DFT results

According to r2SCAN, Mn substituting for Sc at the Σ5 (310)[001] symmetric tilt grain boundary in L12 Al3Sc (substituting for Sc 0.4 Å from the boundary plane, one solute atom per 1.06 nm²) (remark: not checked against measurements) has an E_seg vs. substitutional solute in bulk Al3Sc (E_seg < 0: segregation favored) of -0.27 eV.